Calculated properties

With the study of a defect (r2SCAN, against HSE06's band edges), we obtain for F on O's site in Al3BO6 (space group Pnma) a defect formation energy E_f (EF at midgap, most favorable chemical potentials) of 2.44 eV. With r2SCAN, we obtain for the (331) surface of half-Heusler NbIrGe (remark: may be polar) a surface energy of 2.44 J/m^2. Calculations on the (001) surface of KCo4Ga5 (space group P4/nmm) with r2SCAN+rVV10 yield a surface energy of 0.21 J/m^2. With r2SCAN, we obtain for Zr24O7N20 (space group P-31m) an E_f of -2.22 eV per atom. Calculations on Co4Ni4PtAl (space group Cmmm) with r2SCAN yield a shear modulus G of 100 GPa and a modulus of elasticity of 260 GPa. Calculations on LuHfCuAl3 (space group R3m) with r2SCAN yield a mean atomic volume of 17.2 A^3/atom. Calculations on Ca3LaGdTh3Br24 (space group Pm) with HSE06 yield a computed band-gap energy of 3.17 eV. Calculations on the (11-20) surface of BN (space group R3m) with r2SCAN+rVV10 yield a surface energy of 2.82 J/m^2. With r2SCAN+U, we obtain for Ni7Sc2O10 (space group P-1) a bulk modulus B of 179 GPa. Calculations on TaNiAl (space group Imma) with r2SCAN (remark: the magnetic order is undecided) yield a net magnetization of 0.11 Bohr magnetons per atom. With r2SCAN, we obtain for pyrochlore Lu2Sn2O7 an E_f of -2.79 eV per atom. Calculations on BaAl2As2 (space group P21/c) with r2SCAN+rVV10 yield a static relative permittivity εr screening a point charge of 17.1.